Computed values

ZnGaInO$_{4}$ in P2/m, nearest-neighbor Hf$_{\mathrm{In}}$–O$_{\mathrm{i}}$ pair, Ga and Zn ordered in rows, charge -1, on the O site with 1 Zn at 1.98 Å and 3 In at 2.15 to 2.17 Å and the In site with 6 O at 2.15 to 2.21 Å, atom: Zn with 6 O at 2.02 to 2.45 Å, 1.9 Å from the defect | r2SCAN | net Bader charge on Zn in the ground state: 1.36 e | Bader charge difference Δq of Zn (defective minus pristine crystal): 0.03 e
fluorinated wurtzite ZnO(10-10), with 11.9 F per nm², surface Zn atom (bonded to 3 O and F; 2.6 Å below the surface's top heavy atom; one of 4 alike) | r²SCAN on r²SCAN+rVV10 geometries (remark: the surface is metastable, as it has a lower form) | net Bader charge of the zinc atom in the ground state: 1.29 e | net Bader charge of the core-ionized zinc atom, core-hole charge included: 1.89 e